formula; space group; functional; magnetic moment [μB per atom]
ScNbO4; P4/nbm, no. 125; r2SCAN meta-GGA; 0.00